iridium aluminum silicide (IrAlSi) (Cmce) was studied in r2SCAN meta-GGA, where its shear modulus equals 114 GPa and its Young's modulus of elasticity equals 281 GPa.